Compound & System & Theory & Remark & Result \\
\hline
gas-phase dissociative electron attachment e⁻ + SiI(OMe) → SiI⁻ + OCH3 & - & PBE0-D3(BJ)//ωB97X-D3(BJ) & not checked against measurements & thermochemical threshold at 0 K 2.86 eV \\
free-standing (001) slab of polar orthorhombic (Pca21) ZrO2 with 6 cation layers & polar axis c, with 1 × (O replaced by NH) on each face per 27 Å² cell, faces named by its polarization as cut & r2SCAN+rVV10 & not checked against measurements; the film left that phase as it relaxed, and what it became depends on the search & interlayer separation Δz between cation planes 1 and 2 (plane 1 at the positive polar surface) 2.643 angstrom; interlayer separation Δz between cation planes 2 and 3 (plane 1 at the positive polar surface) 2.651 angstrom; interlayer separation Δz between cation planes 3 and 4 (plane 1 at the positive polar surface) 2.645 angstrom; interlayer separation Δz between cation planes 4 and 5 (plane 1 at the positive polar surface) 2.651 angstrom; interlayer separation Δz between cation planes 5 and 6 (plane 1 at the positive polar surface) 2.643 angstrom \\